Calculated properties

mBEEF run on CaPt₂Au₄ (I4/mmm, #139) finished: density of electronic states g(E) within roughly 0.2 eV on either side of the Fermi level = 0.402 states/eV per atom
r²SCAN run on Co₅Al (P6̄2m, #189), -1% biaxial strain in the (0001) plane finished: density of electronic states g(E) within roughly 0.2 eV on either side of the Fermi level = 0.680 states/eV per atom, spin polarization ratio near the Fermi energy = -58.05 %, maximum local spin moment = 1.806 Bohr magnetons
B3LYP run on La₂Si₂O₇ (lanthanum disilicate) (Fd3̄m, #227) finished: computed minimum direct band gap = 6.131 eV
HSE12s run on NbS₂ (niobium disulfide) (R3̄m, #166), +1.2% biaxial strain in the (0001) plane finished: density of electronic states g(E) within roughly 0.2 eV on either side of the Fermi level = 0.573 states/eV per atom, avg. Fermi velocity v_F = 4.866 10⁵ m/s
SCAN+rVV10 run on CO2 (P42/mnm), at 1 GPa finished: computed VBM–CBM gap = 7.1 eV
LDA run on Ag₂ZnSiSSe₃ (Cm, #8), on the lattice of Ag2CdSiSSe3 (remark: doubtful: the gap is so narrow that the bands may be inverted) finished: hole effective mass m_h* harmonically averaged over directions = 0.761 m_e
SCAN+rVV10 run on Fe4Ni3 (I4/mmm), -3.6% uniaxial strain along [001] finished: computed VBM–CBM gap = 0.0 eV
r²SCAN run on CuZr₂Sb₃ (P4̄m2, #115) finished: B_0 = 98 GPa
OFR2 run on Al₃PtAu₂ (P4/mmm, #123) (remark: doubtful: it includes the strain energy of another functional's geometry) finished: E_form = -0.5 eV/atom
PET-OMAD-S (machine-learned potential) run on Y₂Al₃InN₆ (P1, #1) finished: Voigt–Reuss–Hill shear modulus = 53.54 GPa, E_VRH = 143.5 GPa, isotropic Poisson ratio (VRH) = 0.341, polycrystalline P-wave velocity = 6.832 km/s, isotropic aggregate V_S = 3.360 km/s, Debye temperature from elastic wave velocities = 473.5 K
PET-OMat-S (machine-learned potential) run on FeZn2Al6 (P-62m), +1% biaxial strain in the (0001) plane finished: cell volume per atom = 15 Å³ per atom
r²SCAN run on Nb₃Si₂ (P4/mbm, #127), +1.6% biaxial strain in the (100) plane finished: length of lattice vector c = 3.559 Å, theoretical density = 6.872 g/cm³, mean nearest-neighbour distance = 2.548 Å, shortest Nb nearest-neighbour distance = 2.614 Å, distance from Nb to its farthest first-shell neighbor = 2.717 Å, strain perpendicular to the (100) plane = -1.066 %
BEEF-vdW run on TaSn2PtTe8 (P3m1) finished: density of electronic states g(E) within roughly 0.4 eV on either side of the Fermi level = 0.499 states/eV per atom
r²SCAN run on ScGaSi₂ (P3̄m1, #164) finished: E_form = -0.3 eV/atom
r²SCAN run on Sr₂FeNbO₆ (strontium iron niobate) (C2/m, #12), +2.4% uniaxial strain along [010], other dimensions held (remark: not the ground state) finished: net spin moment = 0.5 μB/atom
N12 run on ZrMnSb (P4/nmm, #129) finished: E_form = -0.5 eV/atom